| Formula | Symmetry | System | Functional | Result |
|---|---|---|---|---|
| MgZn₇Se₈ | F-43m, no. 216 | Re incorporated on the Mg sublattice, ordered phase of the alloy | r2SCAN meta-GGA | Bader charge on Re for defect charge state q = +3 1.04 e; Bader charge on Re for defect charge state q = +2 0.94 e; Bader charge on Re for defect charge state q = +1 0.81 e |
| wurtzite BeO | - | Re incorporated on the Be sublattice | r2SCAN meta-GGA | Bader charge on Re for defect charge state q = -3 -0.81 e; Bader charge on Re for defect charge state q = -4 -1.57 e; Bader charge on Re for defect charge state q = -5 -2.25 e |